DFT results

Crystal & Space group & System & Theory & Ionisation energy by HSE06 at the most stable face [eV] & Electron affinity by HSE06 [eV] \\
\hline
AuOF (100) & C2/c, monoclinic & - & HSE06, with the vacuum from r2SCAN+rVV10 & 9.61 & 7.01 \\
tetragonal bismuth oxyiodide (001) & P4/nmm, tetragonal & - & HSE06, with the vacuum from r2SCAN+rVV10 & 6.91 & 4.59 \\
magnesium indium selenide (0001) & R$\bar{3}$m, rhombohedral & - & HSE06, with the vacuum from r2SCAN+rVV10 & 5.90 & 4.51 \\
ordered K$_{0.5}$Na$_{2.5}$P (010) & Immm, orthorhombic & - & HSE06, with the vacuum from r2SCAN+rVV10 & 2.75 & 2.25 \\
gallium oxybromide (001) & Pmmn, orthorhombic & - & HSE06, with the vacuum from r2SCAN+rVV10 & 7.51 & 3.63 \\
YOI & P4/nmm & (001) surface & HSE06, with the vacuum from r2SCAN+rVV10 & 6.81 & 2.41 \\
TlAlSiS$_{4}$ (100) & I222, orthorhombic & - & HSE06, with the vacuum from r2SCAN & 6.99 & 2.60 \\